Computed values

| Compound | System | Theory | Remark | Result |
|---|---|---|---|---|
| K + Ir system (two neutral atoms in free space) | lowest electronic state found | scalar-relativistic r²SCAN | - | energy of the highest occupied orbital at an internuclear distance of 2.2 Å -4.16 eV |
| a free-standing (01-12) film of 8 cation layers cut from α (corundum, R-3c) Al2O3 | indexed on a 4.8 × 4.8 × 13.0 Å cell, 2×2 cell, bare, doped with 1 Y for Al per 97 Å² cell, dopants in the second cation layer | LDA on r²SCAN+rVV10 geometries | the same calculation in r2SCAN+rVV10 missed its lab check | segregation energy relative to the middle of the film (negative = favorable) -0.666 eV per Y |
| hexagonal Laves phase LaOs2 | r2SCAN structure | DFT (PBEsol) | - | specific Sharvin conductance, (0001) plane 0.561 ×10¹⁵ S/m²; specific Sharvin conductance, (10-10) plane 0.612 ×10¹⁵ S/m²; specific Sharvin conductance, (11-20) plane 0.620 ×10¹⁵ S/m²; specific Sharvin conductance, (10-11) plane 0.641 ×10¹⁵ S/m² |
| clean Si(100)-p(2×2) buckled-dimer surface after addition of 3.4 HBr per nm² | recoil ejection of Br from the surface, kick along the outward normal to the Br atom, which has 1 Br-Si bond to the surface and is outermost, 1.18 nm² cell at 0 K, one trajectory after a recoil of 5.01 eV | r²SCAN molecular dynamics | - | magnetisation integrated within the Br's atomic spheres at t = 16.19 fs 0.00 μB; magnetisation integrated within the Br's atomic spheres at t = 33.79 fs 0.00 μB; magnetisation integrated within the Br's atomic spheres at t = 53.59 fs 0.00 μB; magnetisation integrated within the Br's atomic spheres at t = 77.79 fs 0.00 μB; magnetisation integrated within the Br's atomic spheres at t = 110.79 fs 0.44 μB |
| bare tungsten(110) | reaction Mo(C6H6)2 → Mo(C6H6)* + C6H6* at a full inhibitor layer of acetic acid (bound by AcOH → C2H3O2* + ½ H2; 7.4 per nm²), 1.48 nm² cell | optB88-vdW//r²SCAN+rVV10 | not checked against measurements; a structure isn't fully relaxed; a surface atom is drawn up, over an unknown barrier; from a constrained structure, not a true saddle; includes a rearrangement of the surface; its electronic state is in doubt; the inhibitors move aside, over an unknown barrier | energy of the transition state with respect to the separated reactants 8.65 eV; TS energy on the inhibited surface relative to that on the uninhibited surface, each at its best site 11.43 eV |
| lone W atom on a substrate-free pristine 1H-NbS2 single layer | - | RPBE on rev-vdW-DF2 geometries | the same calculation in r2SCAN+rVV10 missed its lab check | −ΔE_ads at the most stable site, relative to the free atom 6.27 eV; saddle-point energy for passing through, measured from the free-atom limit -3.85 eV |
| Lu-doped rocksalt Al0.75Sc0.25N with 4.17% of the cation sites substituted | stress-free, one quasi-random Al34Sc12Lu2N48 cell | r²SCAN+rVV10 | this method missed its lab check | relative energy with respect to the wurtzite phase 171.3 meV per formula unit |
| gas-phase dissociative electron attachment e⁻ + ZnMe(CF3) → Zn(CF3)⁻ + CH3 | - | CCSD(T)//ωB97X-D3(BJ) | not checked against measurements | 0 K thermochemical limit for the reaction 1.45 eV |